First-principles data

Calculations on the (S_N–Ga_Al) defect complex in wurtzite AlN (P63mc) (charge 0, spin 1/2, about Cs symmetry, nucleus: Al with 4 N at 1.86 to 1.91 Å, 3.31 Å from the atom with the most spin) with DD-PBE0 on HSE06 geometries yield a ²⁷Al quadrupolar coupling constant of -3.09 MHz and a Voronoi spin population of the atom of 0.012 electrons.
Calculations on the point defect Ru_i in α-Al2O3 (R-3c) (charge -1, spin 1/2, about C1 symmetry, nucleus: Al with 6 O at 1.86 to 2.05 Å, 2.88 Å from the atom with the most spin) with r²SCAN on HSE06 geometries (remark: this charge is never the stable one) yield a ²⁷Al quadrupolar coupling constant of -6.73 MHz and a Voronoi spin population of the atom of 0.014 electrons.